Crystal & Symmetry & System & Theory & Remark & log₁₀ cv for 50% S trapping at 100 °C (cv in vacancies per host atom) & log₁₀ cv for 50% S trapping at 400 °C (cv in vacancies per host atom) & log₁₀ cv for 50% S trapping at 800 °C (cv in vacancies per host atom) \\
\hline
cubic zirconium(III) nitride & Fm-3m & S bound to the N vacancy & r2SCAN+rVV10 on rescaled r2SCAN geometries & not checked against measurements; the lowest interstitial has a host atom off its site, which may take a high barrier to reach; in the undisturbed crystal it would dissolve less, bind to vacancies much more strongly and perhaps move faster; the small cell strains the interstitial, raising its energy & -79.5 & -43.6 & -26.9 \\
cubic trimolybdenum silicide & Pm-3n & S bound to the Si vacancy & r²SCAN & not checked against measurements & -93.0 & -51.6 & -32.4 \\
cubic tantalum(IV) carbide & Fm-3m & S bound to the Ta vacancy & r2SCAN+rVV10 on rescaled r2SCAN geometries & not checked against measurements; the small cell strains the interstitial, raising its energy & -58.5 & -32.7 & -20.8 \\
WSi2 & I4/mmm & S trapped at a vacancy of W & r²SCAN & not checked against measurements & -70.0 & -39.2 & -24.9 \\
VSi2 & P6222 & S trapped at a vacancy of Si & PBEsol on rescaled r2SCAN geometries & not checked against measurements & -94.2 & -52.6 & -33.2 \\